Task: estimate the RPBE//rev-vdW-DF2 result for CH3CH2C(O)CCHCCHCH adsorbed on Mo(110) (remark: the same calculation in rev-vdW-DF2 missed its lab check).
Answer: formation energy (against CH4(g), H2O(g) and H2(g)) 7.93 eV

Task: estimate the HISS result for F interstitial in amorphous In-Ga-O (In:Ga = 1:1) (site occupied as fluoride at defect charge -1, F shared by two Ga cations 1.94 and 1.97 Å away, electron chemical potential at the CBM, ½F₂ reference state) (remark: a learned potential made the glass; not checked against measurements; one site in one model).
Answer: formation energy (charge -1) -3.41 eV

Task: estimate the HSE06 hybrid DFT result for N on O's site in amorphous InGaZnO4 of low density (5.53 g/cm³) (at an O site originally bonded to In at 2.13 Å, In at 2.16 Å, In at 2.22 Å, In at 2.34 Å, Fermi level at the conduction band minimum, against ½N2 and ½O2) (remark: a learned potential made the glass; not checked against measurements, and a related check on crystals missed; one site in one model).
Answer: formation energy (charge +1) 5.63 eV and formation energy (charge -1) 3.76 eV

Task: estimate the r2SCAN meta-GGA result for interstitial H in amorphous In-Ga-Zn oxide (In:Ga:Zn = 3:1:2) (mean over sites, Fermi level at the conduction band minimum, against ½H2) (remark: a learned potential made the glass; not checked against measurements; some of its traps are shallow in r2SCAN, and may ionise in a larger cell).
Answer: formation energy (charge -1) 1.05 eV